First-principles data

the CoGeSm (1 0 0) surface (Pnma) (10.9 Å thick layer) was studied in PBEsol+DMFT, where its largest long-lived d-shell local moment in the paramagnetic state equals 0.200 μB, its max. instantaneous d moment equals 1.454 μB and its ratio of the quasiparticle effective mass to the band mass equals 1.246. Within PBEsol+DMFT, the CoIr2Pt (1 1 0) surface (P4mm) (3.8 Å thick layer) is found to have a largest long-lived d-shell local moment in the paramagnetic state of 1.186 μB, a max. instantaneous d moment of 1.762 μB and a ratio of the quasiparticle effective mass to the band mass of 2.190. A Cu(Rh) center (site 4 of 4) in Co7Rh4Ru3 (P3m1) (25% Cu substitution) was studied in PBEsol+DMFT, where its largest long-lived d-shell local moment in the paramagnetic state equals 0.990 μB and its max. instantaneous d moment equals 1.712 μB. Within PBEsol+DMFT, C2FeSc (P4/nmm) is found to have a largest long-lived d-shell local moment in the paramagnetic state of 0.893 μB, a max. instantaneous d moment of 1.940 μB and a ratio of the quasiparticle effective mass to the band mass of 2.106.